DFT results

Q: What does RPBE ΔSCF on r²SCAN+rVV10 geometries give for a surface W atom (bonded to 10 W, and to O of the adsorbate; level with the adsorbate-free surface's top heavy atom; one of 5 alike) beside reacted O3 (split into 3 × O (on W)) on bare (110)-oriented tungsten surface (coverage = 0.88/nm2) (remark: its lab check passed, but had no case like this; other products may be lower)?
A: The W 4f7/2 binding energy (referenced to the Fermi level, calibrated to one measured line) is 31.45 eV and the W 4f7/2 CLS relative to the substrate component is 0.06 eV.